First-principles data

crystal	system	theory	shortest bond length from Sn to the ligand's phosphoryl O [Å]	longest bond length from Sn to the ligand's phosphoryl O [Å]	shortest bond length from Sn to hydroxide [Å]	longest bond length from Sn to hydroxide [Å]	shortest bond length from Sn to water [Å]	longest bond length from Sn to water [Å]
[Sn(H₂PO₄)₂(OH)₂(H₂O)₂] species in an aqueous medium	octahedral, singlet, ligand bound by 2 phosphoryl O, protonated at phosphoryl O ×4; ligand, in any protonation state: phosphate	B3LYP-D4/C-PCM with no outer waters	2.069	2.075	1.997	2.034	2.169	2.213